At the DFT-LDA level, ZrGeSiN₄ in #24 shows a theoretical maximum bandgap in the neighbourhood of the Fermi energy of 2.438 eV and a theoretical HOMO-LUMO gap of 2.438 eV.

According to r²SCAN, RhPt2Bi4 in C2/m has a lattice constant a of 13.28 angstrom, a b-axis length of 4.184 angstrom and a cell parameter along the c axis of 7.108 angstrom.

At the r2SCAN+SOC level, the WMo₂Ge₆ (010) surface in #71 (thickness t = 8.2 Å) shows a density of states N(E) averaged over approximately E_F ± 0.2 eV of 0.582 states/eV per atom.

According to HSE, the (11-20) surface of CsLuTe2 in P63/mmc (4.4 Å film) has a specific surface energy of 0.2 J m⁻².

At the rVV10 level, a neutral H interstitial (Hᵢ) in NbWS₄ in #1 (pure-element reservoirs, 36-atom supercell) shows a defect formation enthalpy ΔH_f of 0.0 eV.

According to GGA-PBEsol, Al on the Sn site (AlSn) in Sn₂Si₅Ge₇ in #119 (1-in-4 replacement) has a theoretical HOMO-LUMO gap of 0.000 eV.

At the GGA-PBEsol level, the SrZnCl₄ (001) surface in #88 (thickness t = 7.1 Å) shows an IP of 7.6 eV.

According to EAM (force field), AuAgCu₂ in #47 has a lowest zone-center optical phonon frequency (negative if imaginary) of 74.71 cm^-1.